Within r²SCAN+D3(BJ)-ATM+SOC, S incorporated on the P sublattice (S(P)) (site 3 of 3) in B5P3AsSb [R3m] (1/12 substitution) is found to have a ΔE_sub of 1.65 eV.